First-principles data

| Formula | Symmetry | Case | Method | Remark | Result |
|---|---|---|---|---|---|
| amorphous HfO₂ with 6.7 F atoms/nm² | - | C atom (bonded to 3 H and In; C-In 2.19 Å) of intact adsorbed InMe3, surface coverage 0.84 nm⁻² | r2SCAN ΔSCF on r2SCAN+rVV10 geometries | not checked against measurements; one small patch, and a learned potential made the glass; the surface is metastable, as it has a lower form | core-level C 1s binding-energy shift (relative to C bonded to 3 H and In in gaseous InMe3) -0.18 eV; initial-state part of the C 1s shift (relative to C bonded to 3 H and In in gaseous InMe3) 1.03 eV; final-state (screening) part of the C 1s shift (relative to C bonded to 3 H and In in gaseous InMe3) -1.21 eV |
| amorphous In-Ga-O with In:Ga = 3:1 | - | Ga atom (neighbours O at 1.90, 1.98, 1.99, 2.03, 2.05 and 2.11 Å; nearest metal In at 3.04 Å; 2.22 Å from the defect) at interstitial H (charge +1; as a hydroxyl; nearest metals Ga at 2.2 Å, In at 2.6 Å, In at 3.0 Å, Ga at 3.1 Å and In at 3.2 Å) | DFT (r2SCAN) | not checked against measurements; a learned potential made the glass; without the cell's charged background, about 0.2 eV higher per unit of positive charge; with the core hole its sign may differ | initial-state Ga 1s binding-energy shift (relative to its element's mean in the defect-free film) 0.13 eV; initial-state Ga 1s binding-energy shift (relative to the same atom without the defect) 0.42 eV |
| gas-phase dissociative ionization e⁻ + P(OH)(OiPr)2 → P(OiPr)2⁺ + OH + 2 e⁻ | - | - | ωB97M-V//ωB97X-D3(BJ) | not checked against measurements | thermochemical threshold energy at 0 K 10.42 eV |
| adsorbate-free Co(0001) | - | surface Co atom (bonded to 9 Co, and to C of the adsorbate; level with the adsorbate-free surface's top heavy atom; one of 8 alike) beside the adsorbed product of the step AlMe* → Al* + Me* (earlier: AlMe3 monomer dissociates at its bond to Me, then the fragment gives Me to the face), surface coverage 1.19 nm⁻² | r2SCAN ΔSCF on r2SCAN+rVV10 geometries | its lab check passed, but had no case like this; the product may have lower forms; about the mean of a spin-split line | core-level Co 2p3/2 binding-energy shift (relative to the substrate's own line) -0.06 eV; initial-state part of the Co 2p3/2 shift (relative to the substrate's own line) -0.07 eV; final-state (screening) part of the Co 2p3/2 shift (relative to the substrate's own line) 0.01 eV |
| MgZn₃Se₄ | P4̄3m | Bi incorporated on the Mg sublattice (BiMg), ordered alloy, chemical potentials referenced to the elemental phases | hybrid DFT (HSE06) | not checked against measurements | formation energy with Fermi level in mid gap 3.32 eV; most stable charge with Fermi level in mid gap 1 e; formation energy with Fermi level at valence band top (charge +1) 2.00 eV; formation energy with Fermi level at valence band top (charge 0) 4.29 eV |
| extra O atom at an interstitial site near the amorphous Al₂O₃/amorphous InGaZnO₄ interface | - | amorphous InGaZnO₄ layer, 4.4 Å away from interface 1, bonded to 2 oxygen when the charge is +2, and to 2 gallium and 1 zinc when it is -2, Fermi level at the top of the valence band of amorphous InGaZnO₄, with respect to O₂ molecules | HISS | one site in one model; includes a wider rearrangement of the stack; the defect moves or rebonds away from this site; not converged with the cell's size; not checked against measurements | formation energy (charge -2) 4.90 eV |
| gas-phase reaction Ti(C6H6)2 → Ti(C6H6) + C6H6 | - | - | CCSD(T)//PBE0-D3(BJ) | not checked against measurements; the program warned about an electronic state; a ground state's spin is unsure | reaction enthalpy at 298 K 355.3 kJ/mol |
| diffusive transport of aluminum along the Σ3[11̄0](112) symmetric tilt GB in rhodium (fcc) | - | - | DFT (PBEsol) | the same calculation in r2SCAN missed its lab check | segregation energy from its most stable site in bulk Rh (negative if bound) -0.11 eV |
| tetragonal SrTiO3 | I4/mcm | vacancy of Ti, net spin 1 μB at charge -1 and 0 μB at charge -2, in a metastable form at charge -2 | HISS | one charge is never the lowest (negative U); depends on the cell's size; may include a distortion of the host itself; such values missed their lab check | vertical emission energy if radiative (electron capture at charge -1) 0.17 eV; vertical photoionization energy (electron release from charge -2) 3.33 eV; vertical emission energy if radiative (hole capture at charge -2) 0.73 eV; vertical photoionization energy (hole release from charge -1) 3.89 eV |
| missing O atom near the interface of a HfSiO₄ film on Si(001) | - | in a-HfSiO₄ at a distance of 5.6 Å from interface 1, where the upper Si(001) surface meets HfSiO₄, position coordinated to 1 Hf and 1 Si | DFT (r2SCAN) | one site in one model; not converged with the cell's size; a lower structure may be missing; the same calculation in HSE06 missed its lab check | effective correlation energy U (charge +1) -0.07 eV |
| c-silicon | - | Sn-Pt pair (SnSi–PtSi), charge +1, spin 1/2, about Cs symmetry, nucleus: Si with 3 Si at 2.34 to 2.36 Å and 1 Pt at 2.35 Å, with the most spin | hybrid DFT (HSE06) | - | net spin on the atom (in its Voronoi cell) 0.214 electrons; net s spin on the atom (in its PAW sphere) 0.009 electrons; net p spin on the atom (in its PAW sphere) 0.085 electrons |
| Co₆₅W₃₅ as a non-crystalline solid | - | melt-quenched, ferromagnetic initial moments | DFT (PBEsol) | not fully relaxed; a learned potential made the glass | typical distance from W to the nearest W 2.71 Å; typical distance from W to the nearest Co 2.39 Å; typical distance from Co to the nearest Co 2.32 Å |
| single W-for-Si substitution 4.6 Å deep in the Si/Ti-terminated C54-TiSi₂(131) slab | - | a < b < c setting | r2SCAN+rVV10 on rescaled rev-vdW-DF2 geometries | the same calculation in rev-vdW-DF2 missed its lab check on pure metals | substitution energy (W taken from solid W, Si returned to solid Si) 2.10 eV |
| ZrCp(NMe2)3 adsorbed on bare Si0.5Ge0.5(100), with buckled dimers (p(2×2)) | - | adsorbed as the whole molecule, 0.82 per square nanometre | r2SCAN+rVV10 | partly dissociated, with a bond stretched by over 18%; one random arrangement of the alloy | deformation energy of the surface 0.96 eV; deformation energy of the adsorbate 3.00 eV; interaction energy of the deformed adsorbate and surface -7.24 eV; nonlocal dispersion term of the adsorption energy -0.93 eV |
| antipolar orthorhombic (Pbca) HfO2 with Gd on 6.25% of the cation sites and compensating vacancies on 1.56% of the O sites | - | clamped to the polar phase's (001) plane at 0% biaxial strain, in its own lowest orientation, one quasi-random Hf30Gd2O63 cell | r2SCAN+rVV10 | not checked against measurements | energy relative to the polar Pca21 film -15.5 meV per formula unit |
| a Ge dangling bond (backed by two Ge and one O) with added NH2 near the interface of GeO2 on Ge(001) | - | 0.8 Å into the Ge from interface 1 | hybrid DFT (HSE06) | one site in one model; the site was built around H, so may be tight; a lower structure may be missing; the passivant also bonds to other atoms; its depth differs with its charge; not checked against measurements | passivation reaction energy (negative if exothermic) exchanging atoms with N2 molecules and H2 molecules (Fermi level at mid-gap of Ge) -1.73 eV; passivation reaction energy (negative if exothermic) from NH3, releasing 1/2 H2 (Fermi level at mid-gap of Ge) -0.62 eV |
| cobalt disilicide | Fm3̄m | cleavage through a sheet of Ni on Co sites in the (111) plane, fluorite (C1) structure, 2.05 Ni atoms/nm², i.e. 1 per 4 primitive cells of the cleavage plane, no net charge in the cell, fracture between atomic planes separated by 1.53 Å, both surfaces terminated by Si, Ni located on the relaxed fracture surface | DFT (r2SCAN) | - | work function (of the face with Ni) 5.18 eV |
| amorphous InGaZnO₄ bearing 6.9 OH groups per square nanometer | - | Si atom (bonded to 2 H and 2 N, and to O of the surface) of intact adsorbed SiH2(NHtBu)2, surface coverage 0.43 nm⁻² | r2SCAN on r2SCAN+rVV10 geometries | one small patch, and a learned potential made the glass; the surface is metastable, as it has a lower form; a bond of the surface opens | Bader charge of Si (ground state) 2.97 e; Bader charge of Si (with the core hole, counting its charge) 2.56 e; adsorbate's gain of Bader electrons with the core hole (which overstates the charge transfer) 0.31 |
| free-standing Hf₀.₅Zr₀.₅O₂ slab (parent phase: monoclinic P21/c, orientation: (001), cation layers: 6) | - | Hf and Zr in alternate planes, 2×1 cell, bare, doped with 1 Ge for Hf per 53 Å² cell, dopants in the second cation layer at the face with the lower vacuum level before doping | LDA on r2SCAN+rVV10 geometries | not checked against measurements | solution energy (taking up rutile GeO2 and giving off monoclinic HfO2) 0.632 eV per Ge; change on doping in the vacuum-level step (face with the higher vacuum level before doping minus face with the lower vacuum level before doping) -0.11 eV |
| non-crystalline Al₂O₃ confined between the (001) faces of two TaN electrodes | - | O atom (bonded to 2 Al at 1.80 to 1.95 Å and 1 Ta at 2.12 Å; 1.9 Å into the amorphous Al2O3 from the electrode's outer plane) in a stack | LAK ΔSCF on r2SCAN geometries | atoms' shifts narrowly missed their lab check; one small model of the interface; the stack has a lower, rebuilt form; the oxide's binding energies are probably too high | core-level O 1s binding energy (from the Fermi level, calibrated to one measured line) 531.64 eV |
| substitutional Zn on an Hf site near the amorphous HfO₂/amorphous InGa₃Zn₂O₈ interface | - | 0.1 Å into the amorphous InGa3Zn2O8 from interface 1, at a site bonded to 6 O, Fermi level at the VBM of amorphous InGa3Zn2O8, against hcp Zn and hcp Hf | HISS | one site in one model; includes a wider rearrangement of the stack; not converged with the cell's size; a hybrid's energy for a metal is a doubtful reference; not checked against measurements | formation energy (charge +2) 5.85 eV; formation energy (charge +1) 6.55 eV; formation energy (charge 0) 8.86 eV; formation energy (charge -1) 11.05 eV |
| bare Al(111) substrate | - | ordered monolayer of the carboxylic acid C12H24O3 (R-COOH → RCOO* + ½ H2, R = 11-hydroxyundecyl), 3.63 × 10¹⁴ molecules/cm², 1 per cell | optB88-vdW on rev-vdW-DF2 geometries | not checked against measurements; noisy by about 0.05 eV | work function of the uncoated surface 4.23 eV |
| the aqueous cleavage of the Si-N bond of Si(NHSiH3)F2-NHSiH3 (a cluster model of silicon nitride) by H2PO4⁻ | - | 3 further explicit waters, etchant at 1 mol/L, associative path | LC-ωPBE-D3(BJ)/SMD//B3LYP-D4 | this method missed its lab check; the change with temperature is unreliable; ωB97M-V's Si-N barriers are far below those from measured etch rates | log10 of the Eyring rate per bond in s⁻¹ (80 °C, 1 mol/L of etchant) 5.5; log10 of the Eyring rate per bond in s⁻¹ (160 °C, 1 mol/L of etchant) 5.1 |
| amorphous In-Ga-Zn oxide (In:Ga:Zn = 4:2:3) | - | Ga atom (with a share of the trapped electrons; neighbours O at 1.84, 1.91 and 2.11 Å; nearest metal Zn at 2.46 Å; 1.49 Å from the defect) at an O vacancy with one H 2.2 Å away (charge -1; as H on metal; the missing O was bonded to 1 In, 1 Ga and 2 Zn; the metals nearest to the vacant site are Zn at 1.4 Å, Ga at 1.5 Å, Zn at 2.0 Å, In at 2.4 Å and Zn at 3.4 Å) | HSE06 ΔSCF on r2SCAN geometries | not checked against measurements; a learned potential made the glass; it may ionize in a larger cell; metals trap two of the electrons, and in HSE06 such forms are almost never as stable as charge +1; without the cell's charged background, about 0.2 eV higher per unit of positive charge | core-level Ga 2p binding-energy shift (relative to its element's mean in the defect-free film) -0.64 eV |